Compound, Symmetry, System, Functional, Remark, Result
cementite-type Cr3C, -, "(010) face, film 16.5 angstroms in thickness", DFT (PBEsol), -, N(E) within ~0.2 eV of E_F 0.917 states/eV per atom
CsAgAu2Se2, C2/m, "neutral Au-on-Cs antisite, 36-atom cell, from the pure elements", HSE06 hybrid DFT, doubtful: it includes the strain energy of another functional's geometry, energy of formation 3.73 eV
Zr3C2N, P-3m1, "(10-10) surface, 11.4 Å film", r2SCAN meta-GGA, -, work function φ 4.11 eV
MnMg5S6, "C2/m, no. 12", "neutral interstitial F atom, 36-site supercell", DFT-LDA, -, cell spin magnetic moment 14 μ_B; maximum site-projected spin moment 4.675 μ_B
MnRu2As, Fm-3m, -, DFT (PBEsol), -, mean atomic volume 13.2 A^3/atom
Ni3RhGe4, "Pm, no. 6", -, vdW-DF2, -, N(E) within ~0.4 eV of E_F 0.343 states/eV per atom
HNiOCl, "R3m, no. 160", "(010) face, film 8.1 angstroms in thickness", HISS, -, calculated VBM–CBM gap 4.99 eV
Pd2TeSe6, P-31m, "(11-20) surface, 13.4 Å film", optPBE-vdW, -, electron affinity (EA) 5.09 eV
Ga2Pd2ScLa, -, "(10-10)-oriented film, ≈12 Å thick, Ga → Zn substitution at the outermost Ga sites", DFT (PBEsol), -, N(E) within ~0.2 eV of E_F 0.680 states/eV per atom
BiZnSrSb, "I4/mmm, no. 139", "(100) face, film 11.2 angstroms in thickness", HISS+SOC, -, work function φ 3.81 eV
SnMgCs2S4, "I-42m, no. 121", -, DFT (PBEsol), -, C44 9.52 GPa; Voigt-Reuss-Hill Poisson ratio ν_VRH 0.277; isotropic aggregate V_P 3.247 km/s; transverse elastic wave velocity in the polycrystal 1.805 km/s; elastic Debye temperature θ_D 195.0 K
InHf2N, "P63/mmc, no. 194", "Nb substitutional on Hf, on 1 of 16 sublattice sites", HSE06 hybrid DFT, doubtful, energy of substitution 0.78 eV
Sn3TaS2Se6, "P3m1, no. 156", "neutral Ta vacancy, 48-site supercell, all Δμ = 0 relative to the elemental phases", TM, doubtful: it includes the strain energy of another functional's geometry, energy of formation 2.58 eV
HPbOI, "C2/m, no. 12", "neutral I vacancy, 32-site supercell", HSE06 hybrid DFT, -, calculated largest eigenvalue gap in the neighborhood of the Fermi level 2.620 eV; calculated highest occupied to lowest unoccupied eigenvalue gap 0.000 eV
Zr3O, "P6322, no. 182", "Pb substitutional on Zr, on 1 of 18 sublattice sites", DFT (PBEsol), -, N(E) within ~0.4 eV of E_F 0.684 states/eV per atom
K2HF, R-3m, "(10-10) surface, 6.7 Å film", HSE06 hybrid DFT, -, ionisation energy 3.43 eV